- hydroxyl-terminated β-Ga₂O₃(010), 5.8 terminal OH and 5.8 bridging OH per nm², reaction OH* + H2S → SH* + H2O (surface group's replacement), 1.37 nm² cell: transition-state theory on ωB97M-V//r2SCAN+rVV10 (remark: not checked against measurements; the barrier may be largely the molecule's release from another site) log10 of the rate constant in s⁻¹ from the adsorbed state at 300 °C 9.0, log10 of the rate constant in s⁻¹ from the adsorbed state at 400 °C 9.6
- Ru(10-10) + 1.1 Cl nm⁻² (terrace), etch step *RuCl3 + *Cl → RuCl4(g) (the Ru is an adatom, and takes Cl from the terrace), 0.92 nm² cell: transition-state theory on rev-vdW-DF2//r2SCAN+rVV10 (remark: not checked against measurements; its electronic state is in doubt; r2SCAN+rVV10's magnetism here may be an artefact; the products lie above the transition state) log10(k/s⁻¹) for barrier crossing at 25 °C 2.4, log10(k/s⁻¹) for barrier crossing at 250 °C 6.8, log10(k/s⁻¹) for barrier crossing at 600 °C 9.2
- hydroxylated α-Al₂O₃(0001) with 15.3 bridging OH per nm², reaction O-H* + (O)2GaMe* → (O)3Ga* + CH4 (later ligand exchange; following O-H* + GaMe3 → O-GaMe2* + CH4 and then O-H* + O-GaMe2* → (O)2GaMe* + CH4; the grafted Ga is bonded to two O and one OH of the surface), 1.37 nm² cell: transition-state theory on HSE06-D3(BJ)//r2SCAN+rVV10 (remark: r2SCAN+rVV10 missed its lab check on barriers) log10 of the barrier-crossing rate constant (k in s⁻¹) at 100 °C -7.7, log10 of the barrier-crossing rate constant (k in s⁻¹) at 200 °C -3.3, log10 of the barrier-crossing rate constant (k in s⁻¹) at 300 °C -0.4, log10 of the barrier-crossing rate constant (k in s⁻¹) at 400 °C 1.6
- (101) face of α-cristobalite (SiO₂) bearing 4.9 single silanols (≡Si–OH) per square nanometre, reaction Ga-O-H* + Sn(NMe2)4 → Ga-O-Sn(NMe2)3* + HNMe2 (next cycle's ligand exchange; following O-H* + GaMe3 → O-GaMe2* + CH4 and then O-GaMe2* + H2O → O-GaMe(OH)* + CH4 and then O-GaMe(OH)* + H2O → O-Ga(OH)2* + CH4; the grafted Ga is bonded to one O and one OH of the surface), 1.63 nm² cell: transition-state theory on HSE06-D3(BJ)//r2SCAN+rVV10 with a ωB97M-V cluster correction (remark: r2SCAN+rVV10 missed its lab check on barriers; a barrierless path may exist; a lower path may exist; the starting surface has a lower form) log10 of the rate constant (s⁻¹) for reaction from the adsorbed state at 100 °C 6.8, log10 of the rate constant (s⁻¹) for reaction from the adsorbed state at 200 °C 8.2, log10 of the rate constant (s⁻¹) for reaction from the adsorbed state at 300 °C 9.0, log10 of the rate constant (s⁻¹) for reaction from the adsorbed state at 400 °C 9.7
- Si0.5Ge0.5(100)-(2×1), with one H on each dimer atom, etch step (*Ge)(*Si)(*SiH)Ge(OH) + H2O(g) + H2O(g) → (*Ge)(*SiH)Ge(OH)2 + *SiH + H2O(g) (H2O breaking the Ge-Si back bond, with a second H2O as the proton's relay), at the Ge that starts bonded to O at 1.81, Si at 2.40, Si at 2.48 and Ge at 2.45 Å, whose 2.40 Å bond breaks, 1.22 nm² cell: transition-state theory on HSE06-D3(BJ)//r2SCAN+rVV10 with a ωB97M-V cluster correction (remark: r2SCAN+rVV10 missed its lab check on barriers; one random arrangement of the alloy) log10 of the rate constant in s⁻¹ for reaction from the adsorbed state at 25 °C -24.9, log10 of the rate constant in s⁻¹ for reaction from the adsorbed state at 250 °C -9.4, log10 of the rate constant in s⁻¹ for reaction from the adsorbed state at 600 °C -1.2
- Ge(111) with a single hydrogen atom chemisorbed on each first-layer germanium atom, etch step (*Ge)GeCl3 + HF(g) + H2O(g) → *GeH + GeCl3F(g) + H2O(g) (HF breaking the last Ge-Ge back bond, with H2O as the proton's relay), 1.25 nm² cell: transition-state theory on HSE06-D3(BJ)//r2SCAN+rVV10 with a ωB97M-V cluster correction (remark: r2SCAN+rVV10 missed its lab check on barriers) log10 of the rate constant in s⁻¹ for reaction from the adsorbed state at 25 °C -32.1, log10 of the rate constant in s⁻¹ for reaction from the adsorbed state at 250 °C -13.4, log10 of the rate constant in s⁻¹ for reaction from the adsorbed state at 600 °C -3.4
- GaF₃(01-12) slab at its fivefold-coordinated site, ligand transfer F* + B(CH3)3 → CH3* + BF(CH3)2, which hands CH3 to a top Ga atom (originally bonded to 5 F), 2.01 nm² cell: transition-state theory on ωB97M-V//r2SCAN+rVV10 (remark: r2SCAN+rVV10 missed its lab check on barriers; a lower path may exist; the products lie above the transition state) log10 of the rate constant (s⁻¹) from the adsorbed state at 150 °C 9.6, log10 of the rate constant (s⁻¹) from the adsorbed state at 250 °C 10.2, log10 of the rate constant (s⁻¹) from the adsorbed state at 350 °C 10.6
- H-covered 3C-SiC(001)-2×1, reaction Al(CH3)3(g) + H* → Al(CH3)2* + CH4(g) (exchange with a surface group; the two bonds swap partners) at a surface Si atom, 1.52 nm² cell: transition-state theory on r2SCAN+rVV10 (remark: not checked against measurements) log10 of the rate constant in s⁻¹ from the adsorbed state at 1100 °C 8.2, log10 of the rate constant in s⁻¹ from the adsorbed state at 1350 °C 8.9
- β-Si3N4(0001) with 6.0 NH2 and 6.0 NH per nm², etch step (*N)2(*NH)Si(NH2) + HF(g) + MeOH(g) → (*N)2(*NH)SiF + CH3OH(g) + NH3(g) (HF replacing NH2, with MeOH as the proton's relay), 1.50 nm² cell: transition-state theory on rev-vdW-DF2//r2SCAN+rVV10 (remark: r2SCAN+rVV10 missed its lab check on barriers; other bonds change too) log10 of the rate constant (s⁻¹) from the adsorbed state at 25 °C -8.8, log10 of the rate constant (s⁻¹) from the adsorbed state at 250 °C 0.6, log10 of the rate constant (s⁻¹) from the adsorbed state at 600 °C 5.7
- otherwise H-covered Si(001)-2×1, reaction GeH3SiH3(g) → GeH2SiH3* + H* (dissociative adsorption) at neighbouring atoms of two dimers in one row (bare Si and bare Si), 2.36 nm² cell: transition-state theory on rev-vdW-DF2//r2SCAN+rVV10 (remark: r2SCAN+rVV10 missed its lab check on barriers) log10 of the rate constant in s⁻¹ from the adsorbed state at 1000 °C 12.2
- bare Au(111), reaction TiCl4 → TiCl3* + Cl* (dissociative adsorption), 1.16 nm² cell: transition-state theory on rev-vdW-DF2//r2SCAN+rVV10 (remark: r2SCAN+rVV10 missed its lab check on barriers) log10 of the rate constant in s⁻¹ from the adsorbed state at 300 °C 6.0, log10 of the rate constant in s⁻¹ from the adsorbed state at 400 °C 6.9
- (10-10) face of AlN with all outermost Al singly NH₂-terminated and all outermost N singly H-terminated, reaction NH2* + H2O2 → OOH* + NH3 (surface group's replacement), 0.93 nm² cell: transition-state theory on r2SCAN+rVV10 (remark: not checked against measurements; other bonds change too) log10 of the rate constant (s⁻¹) for reaction from the adsorbed state at 300 °C 4.9, log10 of the rate constant (s⁻¹) for reaction from the adsorbed state at 400 °C 5.9
- GaN(0001), with NH2 on three in four of the top Ga atoms and NH3 on the rest, etch step *Ga + *NH2 + HCl(g) + H2O(g) → *Ga-Cl + H2O(g) + NH3(g) (HCl turning NH2 into NH3, with H2O as the proton's relay), 1.05 nm² cell: transition-state theory on rev-vdW-DF2//r2SCAN+rVV10 (remark: not checked against measurements; the polar slab has an unscreened field; the saddle may be that of another motion) log10 of the kinetic constant in s⁻¹ for going from an intermediate over the transition state at 25 °C -1.4, log10 of the kinetic constant in s⁻¹ for going from an intermediate over the transition state at 250 °C 5.7, log10 of the kinetic constant in s⁻¹ for going from an intermediate over the transition state at 600 °C 9.5
- hydroxylated rutile SnO₂(110) with terminal OH at 4.7 nm⁻² and bridging OH at 4.7 nm⁻², reaction O-Sn(iPr)(NMe2)2* + H2O → O-Sn(iPr)(NMe2)(OH)* + HNMe2 (co-reactant's ligand exchange; following O-H* + Sn(iPr)(NMe2)3 → O-Sn(iPr)(NMe2)2* + HNMe2; the grafted Sn is bonded to one O of the surface), 1.29 nm² cell: transition-state theory on HSE06-D3(BJ)//r2SCAN+rVV10 (remark: r2SCAN+rVV10 missed its lab check on barriers; a lower path may exist; sensitive to the slab's thickness) log10 of the rate constant in s⁻¹ from the adsorbed state at 300 °C 8.4, log10 of the rate constant in s⁻¹ from the adsorbed state at 400 °C 9.0
- clean InSb (110) facet, reaction PH2C(CH3)3(g) → PHC(CH3)3* + H* (dissociative adsorption; PHC(CH3)3 goes to the In atom and H to the Sb atom) at two bonded surface atoms (bare In and bare Sb), 1.80 nm² cell: transition-state theory on RPBE//r2SCAN+rVV10 (remark: r2SCAN+rVV10 missed its lab check on barriers) log10 of the rate constant in s⁻¹ from the adsorbed state at 300 °C 0.3
- hydroxylated wurtzite ZnO(10-10) with 3.0 terminal OH, 3.0 bridging OH and 3.0 H₂O per nm², reaction O-H* + SiH2Cl2 → O-SiH2Cl* + HCl (first ligand exchange), 1.34 nm² cell: transition-state theory on ωB97M-V//r2SCAN+rVV10 (remark: r2SCAN+rVV10 missed its lab check on barriers; a higher saddle may lie on the way) log10 of the rate constant in s⁻¹ from the adsorbed state at 400 °C 6.9
- bare W(110), reaction Cl* + AlMe2* → AlMe2Cl (ligand's removal by a reducing agent's fragment; following AlMe2Cl → AlMe2* + Cl*; the grafted Al is bonded to four W of the surface), 1.13 nm² cell: transition-state theory on RPBE//r2SCAN+rVV10 (remark: not checked against measurements; the products lie above the transition state; the starting surface has a lower form) log10(k/s⁻¹) at 100 °C 7.7, log10(k/s⁻¹) at 200 °C 8.6, log10(k/s⁻¹) at 300 °C 9.3, log10(k/s⁻¹) at 400 °C 9.7
- otherwise H-saturated Ge(001)(2×1), reaction F* + H* → HF(g) (recombinative desorption) at neighbouring atoms of two dimers in one row (Ge-F and Sn-H), 2.56 nm² cell: transition-state theory on HSE06-D3(BJ)//r2SCAN+rVV10 with a ωB97M-V cluster correction (remark: r2SCAN+rVV10 missed its lab check on barriers) log10(k/s⁻¹) at 300 °C -2.8, log10(k/s⁻¹) at 400 °C -0.4, log10(k/s⁻¹) at 500 °C 1.3
- bare WO₃(001) in the monoclinic phase, reaction AlMe3 → AlMe2* + Me* (dissociative adsorption), 1.08 nm² cell: transition-state theory on rev-vdW-DF2//r2SCAN+rVV10 (remark: r2SCAN+rVV10 missed its lab check on barriers; charge probably enters the slab's conduction band, so it's sensitive to the k-mesh and method) log10 of the rate constant in s⁻¹ from the adsorbed state at 100 °C 1.5, log10 of the rate constant in s⁻¹ from the adsorbed state at 200 °C 3.5, log10 of the rate constant in s⁻¹ from the adsorbed state at 300 °C 4.9, log10 of the rate constant in s⁻¹ from the adsorbed state at 400 °C 5.8
- otherwise clean GaAs(001) with the c(4×4)α reconstruction, reaction C(CH3)3* → H* + CH2C(CH3)2(g) (β-hydride elimination; the group's β H atom goes to a surface Ga atom that is two bonds from its site) at the two atoms of one dimer (Ga-C(CH3)3 and bare As), the dimer is the middle one of its block, 1.28 nm² cell: transition-state theory on r2SCAN+rVV10 (remark: not checked against measurements) log10(k/s⁻¹) at 400 °C 0.6, log10(k/s⁻¹) at 550 °C 2.9, log10(k/s⁻¹) at 700 °C 4.5
- clean Sc₂O₃(111), bixbyite (D5_3) structure, ligand transfer O* + Hacac → O-H* + acac*, which hands acac to a top Sc atom (originally bonded to 5 O), 1.67 nm² cell: transition-state theory on rev-vdW-DF2//r2SCAN+rVV10 (remark: not checked against measurements; a lower path may exist) log10 of the rate constant (s⁻¹) from the adsorbed state at 150 °C 11.9, log10 of the rate constant (s⁻¹) from the adsorbed state at 250 °C 12.1
- HfF₄(100) facet, ligand transfer F* + AlCl3 → Cl* + AlFCl2, which hands Cl to a top Hf atom (originally bonded to 6 F), 1.52 nm² cell: transition-state theory on r2SCAN+rVV10 (remark: this method missed its lab check on barriers; the products lie above the transition state) log10 of the rate constant (s⁻¹) from the adsorbed state at 150 °C 8.1, log10 of the rate constant (s⁻¹) from the adsorbed state at 250 °C 8.8, log10 of the rate constant (s⁻¹) from the adsorbed state at 350 °C 9.3
- RuAl(110) with 1.0 F per square nanometre adsorbed on its terrace, etch step *RuF2 + *F → RuF3(g) (the Ru is an adatom, and takes F from the terrace), 1.00 nm² cell: transition-state theory on RPBE//r2SCAN+rVV10 (remark: not checked against measurements; a higher saddle may lie on the way; its electronic state is in doubt; r2SCAN+rVV10's magnetism here may be an artefact; the products lie above the transition state) log10(k/s⁻¹) for barrier crossing at 25 °C -1.8, log10(k/s⁻¹) for barrier crossing at 250 °C 4.4, log10(k/s⁻¹) for barrier crossing at 600 °C 7.7
- clean Al0.25Ga0.75N(0001) with N adatoms, reaction 2 N (adatoms) → N2(g) (desorption of a group V dimer) at two adatoms in neighbouring hollows (bare N and bare N), not counting the cost of moving one adatom there from the 2×2 pattern, 1.04 nm² cell: transition-state theory on RPBE//r2SCAN+rVV10 (remark: not checked against measurements; a higher saddle may lie on the way; a spin crossing wasn't calculated; its electronic state is in doubt; one random arrangement of the alloy) log10(k/s⁻¹) at 700 °C 2.0, log10(k/s⁻¹) at 900 °C 4.0, log10(k/s⁻¹) at 1100 °C 5.4